formula & system & method & remark & piezoelectric coupling coefficient k_t^2 [%] \\
\hline
wurtzite Al0.75Sc0.25N with Ga on 50% of the cation sites & stress-free, one quasi-random Ga24Sc12Al12N48 cell & DFT-PBEsol & the same calculation in r2SCAN+rVV10 missed its lab check & 8.9 \\
wurtzite GaN with La on 8.33% of the cation sites & (0001) film at -3% biaxial strain, one quasi-random Ga44La4N48 cell & r2SCAN+rVV10 & not checked against measurements & 0.7 \\
wurtzite GaN co-doped with Ca (16.7% of cation sites) and Si (16.7% of cation sites) & (0001) film, in-plane biaxial strain +2%, a single quasi-random Ga₃₂Ca₈Si₈N₄₈ configuration & DFT-PBEsol & not checked against measurements & 4.4 \\
wurtzite AlN alloyed with Ga at 8.33% of the cation sites & fully relaxed Al₄₄Ga₄N₄₈ supercell, one special quasi-random structure & DFT-HSE06 & the same calculation in r2SCAN+rVV10 missed its lab check & 6.2 \\
wurtzite AlN with Be on 2.08% of the cation sites and O on 2.08% of the anion sites & fully relaxed Al₄₇BeN₄₇O supercell, one special quasi-random structure & r2SCAN+rVV10 & this method missed its lab check & 7.0 \\
wz-AlN with Si and compensating vacancies on 6.25% and 2.08% of the cation lattice sites, respectively & (0001) film, in-plane biaxial strain -2%, a single quasi-random Al₄₄Si₃N₄₈ configuration & r2SCAN+rVV10 & this method missed its lab check & 3.9 \\
wurtzite AlN co-doped with Zn (25% of cation sites) and Ta (12.5% of cation sites) & fully relaxed Al₃₀Zn₁₂Ta₆N₄₈ supercell, one special quasi-random structure & DFT-PBEsol & the same calculation in r2SCAN+rVV10 missed its lab check & 9.9 \\
wurtzite Al₀.₇₅Sc₀.₂₅N co-doped with Mg (2.08% of cation sites) and Hf (2.08% of cation sites) & fully relaxed Al₃₄Sc₁₂HfMgN₄₈ supercell, one special quasi-random structure & DFT-HSE06 & the same calculation in r2SCAN+rVV10 missed its lab check & 16.9 \\
wurtzite Al0.67Sc0.33N with In on 4.17% of the cation sites & stress-free, one quasi-random Al30Sc16In2N48 cell & DFT-PBEsol & the same calculation in r2SCAN+rVV10 missed its lab check & 23.0 \\
wurtzite AlN co-doped with Zn (16.7% of cation sites) and Hf (16.7% of cation sites) & (0001) film, in-plane biaxial strain +1%, a single quasi-random Al₃₂Zn₈Hf₈N₄₈ configuration & DFT (LDA) & the same calculation in r2SCAN+rVV10 missed its lab check & 19.5 \\
wz-Zn₀.₆₇Mg₀.₃₃O with Al and compensating vacancies on 8.33% and 4.17% of the cation lattice sites, respectively & fully relaxed Zn₂₆Mg₁₆Al₄O₄₈ supercell, one special quasi-random structure & DFT-PBEsol & not checked against measurements & 18.1 \\
wurtzite AlN with Gd on 16.7% of the cation sites & (0001) film at -3% biaxial strain, one quasi-random Al40Gd8N48 cell & DFT (LDA) & the same calculation in r2SCAN+rVV10 missed its lab check & 3.5 \\
wurtzite Al₀.₇₅Sc₀.₂₅N with Hf on 2.08% of the cation sites and C on 2.08% of the anion sites & fully relaxed Al₃₅Sc₁₂HfCN₄₇ supercell, one special quasi-random structure & DFT-PBEsol & the same calculation in r2SCAN+rVV10 missed its lab check & 20.6 \\
wurtzite GaN co-doped with Li (12.5% of cation sites) and Ta (12.5% of cation sites) & fully relaxed Ga₃₆Li₆Ta₆N₄₈ supercell, one special quasi-random structure & DFT (LDA) & not checked against measurements; the gap is narrow, which makes responses unsure; functionals disagree widely & 0.0 \\
wurtzite ZnO with Be on 25% of the cation sites & (0001) film at -2% biaxial strain, one quasi-random Zn36Be12O48 cell & DFT-PBEsol & not checked against measurements; linear only in small strains & 1.7 \\
wurtzite ZnO with Al on 12.5% of the cation sites and compensating vacancies on 6.25% of the cation sites & stress-free, one quasi-random Zn39Al6O48 cell & DFT-PBEsol & not checked against measurements & 8.4 \\
wurtzite-type Zn₀.₆₇Mg₀.₃₃O containing 2.08 at.% substitutional selenium on an anion basis & fully relaxed Zn₃₂Mg₁₆O₄₇Se supercell, one special quasi-random structure & DFT-PBEsol & not checked against measurements & 11.6 \\
wurtzite AlN with Ca on 8.33% of the cation sites and Sn on 8.33% of the cation sites & stress-free, one quasi-random Al40Ca4Sn4N48 cell & DFT-PBEsol & the same calculation in r2SCAN+rVV10 missed its lab check & 8.0 \\
wurtzite ZnO co-doped with Na (4.17% of cation sites) and Y (4.17% of cation sites) & fully relaxed Zn₄₄Na₂Y₂O₄₈ supercell, one special quasi-random structure & DFT (LDA) & not checked against measurements & 11.4 \\
wurtzite GaN co-doped with Zn (8.33% of cation sites) and Nb (4.17% of cation sites) & fully relaxed Ga₄₂Zn₄Nb₂N₄₈ supercell, one special quasi-random structure & DFT (LDA) & not checked against measurements & 2.1 \\
wurtzite ZnO with Mg on 50% of the cation sites & stress-free, one quasi-random Zn24Mg24O48 cell & DFT-r2SCAN & not checked against measurements & 14.7 \\
wurtzite-type GaN containing 4.17 at.% substitutional phosphorus on an anion basis & supercell of Ga₄₈P₂N₄₆, σ_ij = 0 for all components & DFT-r2SCAN & not checked against measurements & 1.2 \\
wurtzite GaN co-doped with Ca (12.5% of cation sites) and Ti (12.5% of cation sites) & fully relaxed Ga₃₆Ca₆Ti₆N₄₈ supercell, one special quasi-random structure & DFT (LDA) & not checked against measurements & 4.4 \\
wurtzite AlN alloyed with B at 4.17% of the cation sites & (0001) film, in-plane biaxial strain -3%, a single quasi-random Al₄₆B₂N₄₈ configuration & r2SCAN+rVV10 & this method missed its lab check & 2.2 \\